perovskite compound GdScO<sub>3</sub>, biaxially strained (111) film, ε = 0%, space group P21/c; DFT-PBEsol (remark: not checked against measurements; functionals give different space groups); lowest zone-centre optical mode frequency (20-atom cell, LO–TO splitting neglected): 77 1/cm; frequency of the hardest optical Γ mode in the 20-atom cell with no LO-TO correction: 652 1/cm
perovskite CaTiO3 with 2 Ba for Ca and 2 Hf for Ti in 8 formula units, one quasi-random cell, stress-free, space group Cc; DFT-PBEsol (remark: not checked against measurements); lowest zone-centre optical mode frequency (40-atom cell, LO–TO splitting neglected): 77 1/cm; frequency of the hardest optical Γ mode in the 40-atom cell with no LO-TO correction: 817 1/cm